SrZn2As2 (space group P-3m1) | r2SCAN | specific heat c_v at 298 K 0.325 J/g·K
LaCu2O4 (space group C2/c) | r2SCAN | specific heat c_v at 298 K 0.421 J/g·K
CuAlTeS (space group Cc) | r2SCAN | specific heat c_v at 298 K 0.362 J/g·K
Sr2Zn2O2SeS (space group P3m1) | r2SCAN | specific heat c_v at 298 K 0.397 J/g·K
Cs3SbS3 (space group P213) | r2SCAN+rVV10 | specific heat c_v at 298 K 0.271 J/g·K
CsRbTeSe (space group P3m1) | r2SCAN+rVV10 | specific heat c_v at 298 K 0.231 J/g·K
K2AuSb (space group Cmcm) | r2SCAN+rVV10 | specific heat c_v at 298 K 0.246 J/g·K
CsVBr3 (space group P63/mmc) | r2SCAN+U+rVV10 | specific heat c_v at 298 K 0.285 J/g·K